When the (100) surface of Ni3Cu2Ga (space group Cmmm) (5.5 Å film) is calculated with DFT-r2SCAN, the surface energy is 2.0 J/m².

When the (10-11) surface of Mo3N2 (space group R-3c) (4.2 Å film) is calculated with BEEF-vdW (remark: doubtful: it includes the strain energy of another functional's geometry), the surface energy is 2.0 J/m².